We ran HSE06 hybrid DFT on Zr4GaGeC2 [P-6m2] and found that its density of states within about 0.2 eV of the Fermi level is 0.280 states/eV per atom, its shear modulus (Hill average) is 101.6 GPa, its Young's modulus (Hill average) is 247.7 GPa, its elastic constant C11 is 286.4 GPa, its elastic constant C12 is 80.12 GPa and its elastic constant C13 is 82.05 GPa.
When NbC [#63] is calculated with DFT (PBEsol), the density of states within about 0.2 eV of the Fermi level is 0.358 states/eV per atom and the mean Fermi velocity is 5.521 10⁵ m/s.
When β1-Cu3Al [Fm-3m] (+2% biaxial strain in the (111) plane, other dimensions held) is calculated with DFT (PBEsol), the density of states within about 0.2 eV of the Fermi level is 0.273 states/eV per atom, the mean Fermi velocity is 11.61 10⁵ m/s, the energy relative to the unstrained cell is 10.76 meV/atom and the mean in-plane stress, positive in tension is 6.896 GPa.
We ran optB88-vdW on Ti3MoRu2 [#65] and found that its density of states within about 0.2 eV of the Fermi level is 0.774 states/eV per atom.
We ran DFT (PBEsol) on EuCoGe3 [I4mm] and found that its density of states within about 0.2 eV of the Fermi level is 0.924 states/eV per atom, its spin polarisation near the Fermi level is 63.21 % and its largest spin moment on one atom is 6.649 μB.
When MgPd2As [#225] (on the lattice of MgPd2Sb) is calculated with r2SCAN meta-GGA, the density of states within about 0.2 eV of the Fermi level is 0.408 states/eV per atom and the mean Fermi velocity is 5.540 10⁵ m/s.
We ran AM05 on Ti4ZrRh [P4/mmm] and found that its density of states within about 0.2 eV of the Fermi level is 1.013 states/eV per atom.
When ThCr2Si2-type SrCo2Si2 (+1% biaxial strain in the (001) plane) is calculated with r2SCAN meta-GGA, the density of states within about 0.2 eV of the Fermi level is 0.401 states/eV per atom, the energy relative to the unstrained cell is 2.275 meV/atom and the mean in-plane stress, positive in tension is 2.090 GPa.